Simulation summary

formula  symmetry  theory  remark  excess enthalpy over a mechanical mixture of Pnma ZnHfO$_{3}$ and Pnma ZnSnO$_{3}$ [meV/atom]
HfO$_{12}$Sn$_{3}$Zn$_{4}$  P$\bar{1}$  PBEsol  doubtful: the cell and its end members may not have kept one structure  -0.115
Zn4Hf3SnO12  P-1  r2SCAN  doubtful: the cell and its end members may not have kept one structure  -0.090